First-principles data

- amorphous phase of In-Ga-Zn-O with 2:1:3 cation stoichiometry, Zn atom (bonded to 4 O; 2.57 Å from the defect) at interstitial H (charge -1; as a hydroxyl; nearest metals Zn at 2.5 Å, Zn at 2.6 Å, In at 2.8 Å, Ga at 3.0 Å and In at 3.2 Å): r2SCAN (remark: not checked against measurements; a learned potential made the glass; it may ionize in a larger cell; metals trap two of the electrons, and in HSE06 such forms are almost never as stable as charge +1; includes a lasting rearrangement of the glass; without the cell's charged background, about 0.2 eV higher per unit of positive charge; with the core hole its sign may differ) initial-state Zn 1s binding-energy shift (relative to its element's mean in the defect-free film) 0.12 eV, initial-state Zn 1s binding-energy shift (relative to the same atom without the defect) 0.37 eV
- amorphous indium-zinc oxide (2:1 In:Zn), Zn atom (neighbours O at 1.87, 1.95 and 2.16 Å; H at 1.60 Å; nearest metal Zn at 2.61 Å; 1.6 Å from the defect) at an O vacancy holding two H (charge 0; as two H on metals; the missing O was bonded to 1 In and 2 Zn; nearest metals Zn at 2.0 Å, In at 2.1 Å, Zn at 2.3 Å, In at 3.4 Å and In at 3.4 Å): r2SCAN (remark: not checked against measurements; a learned potential made the glass; with the core hole its sign may differ) initial-state Zn 1s binding-energy shift (relative to its element's mean in the defect-free film) 0.75 eV, initial-state Zn 1s binding-energy shift (relative to the same atom without the defect) 0.50 eV
- amorphous phase of In-Ga-Zn-O with 1:3:2 cation stoichiometry, Zn atom (bonded to 4 O; 2.48 Å from the defect) at interstitial H (charge +1; as a hydroxyl; nearest metals Zn at 2.5 Å, Zn at 2.5 Å, In at 2.6 Å, In at 2.7 Å and In at 2.8 Å): r2SCAN (remark: not checked against measurements; a learned potential made the glass; without the cell's charged background, about 0.2 eV higher per unit of positive charge; with the core hole its sign may differ) initial-state Zn 1s binding-energy shift (relative to its element's mean in the defect-free film) 0.11 eV, initial-state Zn 1s binding-energy shift (relative to the same atom without the defect) 0.50 eV
- amorphous gallium-zinc oxide (1:1 Ga:Zn), Zn atom (bonded to 4 O; 2.87 Å from the defect) at interstitial H (charge -1; as a hydroxyl; nearest metals Zn at 2.3 Å, Zn at 2.5 Å, Zn at 2.6 Å, Zn at 2.6 Å and Ga at 2.8 Å): r2SCAN (remark: not checked against measurements; a learned potential made the glass; metals trap two of the electrons; without the cell's charged background, about 0.2 eV higher per unit of positive charge; with the core hole its sign may differ) initial-state Zn 1s binding-energy shift (relative to its element's mean in the defect-free film) -0.11 eV, initial-state Zn 1s binding-energy shift (relative to the same atom without the defect) -0.01 eV
- amorphous In-Ga-Zn oxide (In:Ga:Zn = 5:1:6), Zn atom (bonded to 4 O; 3.77 Å from the defect) at an O vacancy holding one H (charge +1; as H on metal; the missing O was bonded to 2 In and 1 Ga; nearest metals Ga at 1.8 Å, In at 2.5 Å, In at 2.5 Å, Zn at 3.2 Å and In at 3.6 Å): r2SCAN (remark: not checked against measurements; a learned potential made the glass; without the cell's charged background, about 0.2 eV higher per unit of positive charge; with the core hole its sign may differ) initial-state Zn 1s binding-energy shift (relative to its element's mean in the defect-free film) -0.02 eV, initial-state Zn 1s binding-energy shift (relative to the same atom without the defect) 0.01 eV
- amorphous gallium-zinc oxide (1:5 Ga:Zn), Zn atom (bonded to 3 O; to 4 O without the defect; 1.79 Å from the defect) at an O vacancy (charge +2; the missing O was bonded to 1 Ga and 2 Zn; nearest metals Zn at 1.8 Å, Zn at 1.8 Å, Ga at 2.9 Å, Zn at 3.1 Å and Zn at 3.5 Å): r2SCAN (remark: not checked against measurements; a learned potential made the glass; without the cell's charged background, about 0.2 eV higher per unit of positive charge; with the core hole its sign may differ) initial-state Zn 1s binding-energy shift (relative to its element's mean in the defect-free film) 0.49 eV, initial-state Zn 1s binding-energy shift (relative to the same atom without the defect) 0.53 eV
- amorphous phase of In-Ga-Zn-O with 2:3:1 cation stoichiometry, Zn atom (bonded to 4 O; to 5 O without the defect; 2.15 Å from the defect) at an O vacancy holding one H (charge +1; as H on metal; the missing O was bonded to 2 Ga and 1 Zn; nearest metals Ga at 1.7 Å, Zn at 2.2 Å, Ga at 2.2 Å, Zn at 2.8 Å and Ga at 3.2 Å): r2SCAN (remark: not checked against measurements; a learned potential made the glass; includes a lasting rearrangement of the glass; without the cell's charged background, about 0.2 eV higher per unit of positive charge; with the core hole its sign may differ) initial-state Zn 1s binding-energy shift (relative to its element's mean in the defect-free film) 0.48 eV, initial-state Zn 1s binding-energy shift (relative to the same atom without the defect) 0.43 eV
- amorphous gallium-zinc oxide (1:2 Ga:Zn), Zn atom (bonded to 4 O; 3.88 Å from the defect) at an O vacancy with one H 4.0 Å away (charge -1; as H on metal; the missing O was bonded to 1 Ga and 2 Zn; the metals nearest to the vacant site are Zn at 1.4 Å, Zn at 1.7 Å, Ga at 2.1 Å, Ga at 3.1 Å and Zn at 3.2 Å): r2SCAN (remark: not checked against measurements; a learned potential made the glass; metals trap two of the electrons, and in HSE06 such forms are almost never as stable as charge +1; without the cell's charged background, about 0.2 eV higher per unit of positive charge; with the core hole its sign may differ) initial-state Zn 1s binding-energy shift (relative to its element's mean in the defect-free film) 0.56 eV, initial-state Zn 1s binding-energy shift (relative to the same atom without the defect) 0.09 eV
- amorphous indium-zinc oxide (1:3 In:Zn), Zn atom (bonded to 4 O; 2.75 Å from the defect) at interstitial H (charge -1; as H on metal; nearest metals In at 1.8 Å, Zn at 2.5 Å, Zn at 2.6 Å, Zn at 2.7 Å and Zn at 3.2 Å): r2SCAN (remark: not checked against measurements; a learned potential made the glass; usually not the lowest form at this charge; without the cell's charged background, about 0.2 eV higher per unit of positive charge; with the core hole its sign may differ) initial-state Zn 1s binding-energy shift (relative to its element's mean in the defect-free film) 0.35 eV, initial-state Zn 1s binding-energy shift (relative to the same atom without the defect) -0.01 eV
- amorphous phase of In-Ga-Zn-O with 3:2:1 cation stoichiometry, Zn atom (bonded to 5 O; 3.72 Å from the defect) at an O vacancy holding one H (charge -1; as H on metal; the missing O was bonded to 2 In, 1 Ga and 1 Zn; nearest metals Ga at 1.6 Å, In at 2.1 Å, In at 2.2 Å, Zn at 2.9 Å and Zn at 3.0 Å): r2SCAN (remark: not checked against measurements; a learned potential made the glass; it may ionize in a larger cell; metals trap two of the electrons, and in HSE06 such forms are almost never as stable as charge +1; without the cell's charged background, about 0.2 eV higher per unit of positive charge; with the core hole its sign may differ) initial-state Zn 1s binding-energy shift (relative to its element's mean in the defect-free film) -0.32 eV, initial-state Zn 1s binding-energy shift (relative to the same atom without the defect) -0.28 eV
- amorphous InGaZnO4, Zn atom (bonded to 4 O; 1.87 Å from the defect) at an O vacancy (charge +2; the missing O was bonded to 1 In, 1 Ga and 2 Zn; nearest metals Zn at 1.9 Å, Ga at 2.0 Å, Zn at 2.4 Å, In at 2.5 Å and Ga at 3.2 Å): r2SCAN (remark: not checked against measurements; a learned potential made the glass; without the cell's charged background, about 0.2 eV higher per unit of positive charge; with the core hole its sign may differ) initial-state Zn 1s binding-energy shift (relative to its element's mean in the defect-free film) -0.17 eV, initial-state Zn 1s binding-energy shift (relative to the same atom without the defect) 0.24 eV
- amorphous In-Ga-Zn oxide (In:Ga:Zn = 1:3:6), Zn atom (bonded to 4 O; 1.98 Å from the defect) at an O vacancy (charge +2; the missing O was bonded to 1 In and 3 Zn; nearest metals Zn at 2.0 Å, Zn at 2.0 Å, In at 2.4 Å, Zn at 2.5 Å and Zn at 2.9 Å): r2SCAN (remark: not checked against measurements; a learned potential made the glass; without the cell's charged background, about 0.2 eV higher per unit of positive charge; with the core hole its sign may differ) initial-state Zn 1s binding-energy shift (relative to its element's mean in the defect-free film) -0.06 eV, initial-state Zn 1s binding-energy shift (relative to the same atom without the defect) -0.07 eV
- amorphous phase of In-Ga-Zn-O with 1:1:4 cation stoichiometry, Zn atom (neighbours O at 1.92, 1.93, 2.00 and 2.08 Å; nearest metal Zn at 2.96 Å; 2.37 Å from the defect) at interstitial H (charge +1; as a hydroxyl; nearest metals Zn at 2.4 Å, Ga at 2.4 Å, Zn at 2.6 Å, In at 2.7 Å and Ga at 2.8 Å): r2SCAN (remark: not checked against measurements; a learned potential made the glass; includes a lasting rearrangement of the glass; without the cell's charged background, about 0.2 eV higher per unit of positive charge; with the core hole its sign may differ) initial-state Zn 1s binding-energy shift (relative to its element's mean in the defect-free film) 0.55 eV, initial-state Zn 1s binding-energy shift (relative to the same atom without the defect) 0.45 eV
- amorphous indium-zinc oxide (1:5 In:Zn), Zn atom (bonded to 4 O; to 5 O without the defect; 2.22 Å from the defect) at an O vacancy (charge +2; the missing O was bonded to 1 In and 3 Zn; nearest metals Zn at 2.0 Å, Zn at 2.2 Å, Zn at 2.5 Å, In at 2.6 Å and In at 3.3 Å): r2SCAN (remark: not checked against measurements; a learned potential made the glass; without the cell's charged background, about 0.2 eV higher per unit of positive charge; with the core hole its sign may differ) initial-state Zn 1s binding-energy shift (relative to its element's mean in the defect-free film) 0.68 eV, initial-state Zn 1s binding-energy shift (relative to the same atom without the defect) 0.96 eV
- amorphous In-Zn oxide (In:Zn = 1:1), Zn atom (neighbours O at 1.99, 2.01, 2.03 and 2.08 Å; nearest metal Zn at 2.96 Å; 2.26 Å from the defect) at interstitial H (charge +1; as a hydroxyl; nearest metals Zn at 2.3 Å, Zn at 2.3 Å, Zn at 2.6 Å, In at 2.6 Å and In at 2.8 Å): r2SCAN (remark: not checked against measurements; a learned potential made the glass; without the cell's charged background, about 0.2 eV higher per unit of positive charge; with the core hole its sign may differ) initial-state Zn 1s binding-energy shift (relative to its element's mean in the defect-free film) 0.46 eV, initial-state Zn 1s binding-energy shift (relative to the same atom without the defect) 0.37 eV
- amorphous In-Ga-Zn oxide (In:Ga:Zn = 1:1:2), Zn atom (bonded to 4 O; 3.38 Å from the defect) at interstitial H (charge +1; as a hydroxyl; nearest metals Zn at 2.4 Å, Zn at 2.6 Å, Ga at 2.6 Å, In at 2.8 Å and Ga at 2.8 Å): r2SCAN (remark: not checked against measurements; a learned potential made the glass; without the cell's charged background, about 0.2 eV higher per unit of positive charge; with the core hole its sign may differ) initial-state Zn 1s binding-energy shift (relative to its element's mean in the defect-free film) 0.27 eV, initial-state Zn 1s binding-energy shift (relative to the same atom without the defect) 0.22 eV